According to r2SCAN on r2SCAN+rVV10 geometries, a surface Ir atom (bonded to 9 Ir, and to Cl of the adsorbate; 1.2 Å below the adsorbate-free surface's top heavy atom) beside reacted HCl (split into Cl (on Ir) and H (on Ir)) on 0.25 ML O(fcc)/Ir(111)-(2×2) (at a coverage of 0.98/nm²) (remark: other products may be lower) has a ground-state Bader charge of Ir of 0.14 e and a Bader charge of Ir with the core hole (hole charge included) of -0.04 e.